Compound	Space group	Case	Method	Remark	Result
Pt4S3Se5	P3m1	-	rev-vdW-DF2	doubtful	near-Fermi-level density of states (DOS, window half-width ≈ 0.4 eV) 0.282 states/eV per atom
Fe3Co	R-3m	Zn substituting for Co, 20% Zn	DFT (LDA)	-	near-Fermi-level density of states (DOS, window half-width ≈ 0.4 eV) 1.063 states/eV per atom; spin polarization ratio near the Fermi energy -1.81 %; net spin magnetization integrated over the cell 38.39 μ_B; largest on-site spin moment 2.168 μ_B
intermetallic LiNiAl2	Fm-3m	neutral V_Li defect, cell size N_atoms = 32	DFT-PBE	-	near-Fermi-level density of states (DOS, window half-width ≈ 0.4 eV) 0.274 states/eV per atom
zirconium carbosulfide MAX phase	-	P_C defect, site fraction 1/8	DFT (LDA)	-	near-Fermi-level density of states (DOS, window half-width ≈ 0.4 eV) 0.284 states/eV per atom
Ag3Cd3Sn2	Pmm2	Ga substituting for Sn (12-fold site), 25% Ga	rSCAN	-	near-Fermi-level density of states (DOS, window half-width ≈ 0.4 eV) 0.303 states/eV per atom
Heusler MnNi2Sb	Fm-3m	Pd_Ni defect, site fraction 1/16	LAK	-	near-Fermi-level density of states (DOS, window half-width ≈ 0.4 eV) 0.455 states/eV per atom; spin polarization ratio near the Fermi energy -16.97 %; net spin magnetization integrated over the cell 35.16 μ_B; largest on-site spin moment 3.914 μ_B
ordered InP0.5Sb0.5	R3m	As_P defect, site fraction 1/7	DFT-PBEsol	-	near-Fermi-level density of states (DOS, window half-width ≈ 0.4 eV) 0.079 states/eV per atom
titanium tantalum silicide (TiTaSi2)	Immm	-	DFT-PBE	-	near-Fermi-level density of states (DOS, window half-width ≈ 0.4 eV) 0.502 states/eV per atom
Hf3SSe4Te	P3m1	-	DFT (LDA)	-	near-Fermi-level density of states (DOS, window half-width ≈ 0.4 eV) 0.163 states/eV per atom
manganese indium titanium oxide (MnIn2TiO6)	P-6m2	Pb_In defect, site fraction 1/6	DFT (LDA)	-	near-Fermi-level density of states (DOS, window half-width ≈ 0.4 eV) 0.226 states/eV per atom; spin polarization ratio near the Fermi energy -15.33 %; net spin magnetization integrated over the cell 10.75 μ_B; largest on-site spin moment 3.209 μ_B
Li4Rh2ZnPb	R3m	neutral Zn-on-Li antisite (site 4 of 4), 32-atom cell	DFT-PBEsol	-	near-Fermi-level density of states (DOS, window half-width ≈ 0.4 eV) 0.356 states/eV per atom
intermetallic TaFe2	Fd-3m	vanadium at the tantalum position, site fraction 1/8	DFT-PBE	doubtful	near-Fermi-level density of states (DOS, window half-width ≈ 0.4 eV) 1.244 states/eV per atom; spin polarization ratio near the Fermi energy -9.93 %; net spin magnetization integrated over the cell 16.89 μ_B; largest on-site spin moment 1.323 μ_B